Computed values

4H-silicon carbide, Be<sub>Si</sub>–P<sub>Si</sub>, 4H polytype, charge 0, spin 1/2, on the hexagonal site of Si and the quasi-cubic site of Si, about C1 symmetry, nucleus: C with 3 Si at 1.86 Å, with the most spin by r2SCAN on HSE06 geometries (remark: in a test radical the isotropic part was over 25% off the all-electron value) → isotropic ¹³C hyperfine coupling a 107 MHz, axial ¹³C hyperfine coupling b (A∥ = a + 2b) 51.5 MHz
cubic diamond (carbon), Ag<sub>C</sub>, charge -1, spin 1, about C3v symmetry, nucleus: C with 4 C at 1.54 to 1.57 Å, 2.93 Å from the atom with the most spin, mean of 6 alike by PBEsol on HSE06 geometries → isotropic ¹³C hyperfine coupling a 3.69 MHz, axial ¹³C hyperfine coupling b (A∥ = a + 2b) 0.58 MHz, net spin on the atom (in its Voronoi cell) 0.009 electrons